Calculated properties

Formula & System & Method & Remark & Result \\
\hline
H interstitial in the interfacial region of HfO₂ on Ga-terminated (001) GaAs & 0.7 Å into the amorphous HfO2 from interface 2, the lower cation-terminated (001) face of GaAs against HfO2, bonded to 1 O at charge +1, bonded to 1 O at charge -1 & TASK & one site in one model; the H stays a proton, with its electrons on the stack's own atoms; the same calculation in HSE06 missed its lab check & (+1/-1) charge transition level above the VBM of GaAs 1.45 eV \\
near-interface As_Ga in the Al₂O₃/As-terminated GaAs(001) system & distance 8.1 Å into GaAs from interface 2, As-terminated (001) lower face of GaAs meeting Al₂O₃, site coordinated by 4 As & TASK & one site in one model; the same calculation in HSE06 missed its lab check & (+2/+1) charge transition level above the VBM of GaAs 0.28 eV; (+1/0) charge transition level above the VBM of GaAs 0.68 eV \\